DFT results

rhombohedral Ti8C5 (R-3m), (11-20)-plane biaxial strain: -0.5%
functional: DFT-PBEsol
average volume per atom: 12.0 Å³ per atom

monoclinic Ga5AlN6 (Cm), (001)-plane biaxial strain: +2.4%, cell clamped out of plane
functional: PET-OMAD-S (machine-learned potential)
E(ε) − E(0): 17.63 meV per atom
half-trace of the in-plane stress tensor (compression negative): 9.870 GPa

cubic perovskite CaHfO3 (Pm-3m)
functional: DFT-r2SCAN
wavenumber of the lowest-lying optical phonon at the Brillouin zone centre (negative if imaginary): -153.9 1/cm

MoS2, sheet, +0.75% uniaxial strain along a shortest lattice vector
functional: REBO (force field)
remark: without LO-TO splitting
ω_max(Γ): 502 1/cm